First-principles data

formula & symmetry & functional & result & expt. \\
\hline
triclinic C12H22N4 & P-1 & HSE06 & computed minimum direct band gap 4.15 eV; computed SOC-corrected band gap 4.15 eV & - \\
rhombohedral Na2Mn2Cl3F3 & R32 & HSE06 & computed minimum direct band gap 5.22 eV & - \\
trigonal SrPtUO6 & P-31c & HSE06 & computed minimum direct band gap 3.09 eV; computed SOC-corrected band gap 2.87 eV; computed SOC-corrected minimum direct gap 2.87 eV & - \\
tetragonal Li2B4O7 & I41cd & HSE06 & computed minimum direct band gap 7.83 eV; computed SOC-corrected band gap 7.76 eV & optical gap 7.3 eV (absorption edge) \\
TlScF4 & C2/c & r2SCAN & computed minimum direct band gap 5.02 eV; computed SOC-corrected band gap 4.69 eV & - \\
monoclinic Eu2AmTaO6 & P21/c & HSE06 & computed minimum direct band gap 1.21 eV & - \\
hexagonal Rb5AgP2 & P63/mmc & HSE06 & computed minimum direct band gap 1.09 eV; computed SOC-corrected band gap 0.87 eV & - \\
cubic TlHg2UBr6 & Fm-3m & HSE06 & computed minimum direct band gap 1.64 eV & - \\
trigonal RbW3Cl9 & P-3 & HSE06 & computed minimum direct band gap 1.49 eV & - \\
rhombohedral Rb2K2ZnSb2 & R-3m & HSE06 & computed minimum direct band gap 1.61 eV; computed SOC-corrected band gap 1.44 eV; computed SOC-corrected minimum direct gap 1.44 eV & - \\
orthorhombic Tl2MnCl3F & Immm & HSE06 & computed minimum direct band gap 3.43 eV; computed SOC-corrected band gap 3.16 eV & - \\
tetragonal BiGaAlSe4 & P4/nnc & HSE06 & computed minimum direct band gap 2.92 eV; computed SOC-corrected band gap 2.01 eV; computed SOC-corrected minimum direct gap 2.23 eV & - \\
monoclinic C6H4N2O7 & P21 & HSE06 & computed minimum direct band gap 3.09 eV; computed SOC-corrected band gap 3.09 eV & - \\
monoclinic Cs2SnOS2 & C2/m & HSE06 & computed minimum direct band gap 3.50 eV; computed SOC-corrected band gap 3.50 eV; computed SOC-corrected minimum direct gap 3.51 eV & - \\
CsRbSnSe2S & C2/m & HSE06 & computed minimum direct band gap 2.96 eV; computed SOC-corrected band gap 2.87 eV; computed SOC-corrected minimum direct gap 2.96 eV & - \\
orthorhombic BaLaAgTe3 & Cmcm & HSE06 & computed minimum direct band gap 1.84 eV; computed SOC-corrected band gap 1.30 eV; computed SOC-corrected minimum direct gap 1.67 eV & - \\
trigonal LaPdBr & P-3m1 & HSE06 & computed minimum direct band gap 1.10 eV; computed SOC-corrected band gap 1.00 eV & - \\
monoclinic Ag2CO3 & C2/c & HSE06 & computed minimum direct band gap 2.99 eV; computed SOC-corrected band gap 2.09 eV & Ag2CO3 (monoclinic, P21/m): band gap 2.5 eV \\
trigonal ordered Rb1.5K0.5AuH3 & P-3m1 & HSE06 & computed minimum direct band gap 2.85 eV; computed SOC-corrected band gap 2.79 eV; computed SOC-corrected minimum direct gap 2.79 eV & - \\
triclinic CrV2Cl6 & P-1 & HSE06 & computed minimum direct band gap 3.23 eV & - \\
cubic Ra2AcUO6 & Fm-3m & HSE06 & computed minimum direct band gap 3.39 eV & - \\
monoclinic FrK4H5 & C2/m & HSE06 & computed minimum direct band gap 3.79 eV; computed SOC-corrected band gap 3.69 eV; computed SOC-corrected minimum direct gap 3.77 eV & - \\
Sb3O2F5 & P2/c & HSE06 & computed minimum direct band gap 4.91 eV; computed SOC-corrected band gap 4.87 eV; computed SOC-corrected minimum direct gap 4.87 eV & - \\
tetragonal Rb2CaCrCl6 & I4/mmm & HSE06 & computed minimum direct band gap 3.12 eV & - \\